According to r²SCAN+rVV10, a neutral Ag interstitial (Agᵢ) in KAgRuCl₆ (#149) (27 atoms per supercell, pure elements as reference) has a defect formation enthalpy ΔHf of -0.78 eV.